r²SCAN run on BeThB2O6 in Pca21 finished: formation energy per atom = -3.12 eV atom⁻¹
r2SCAN+rVV10 run on Ti2AlB2 in #194 finished: formation energy per atom = -0.84 eV atom⁻¹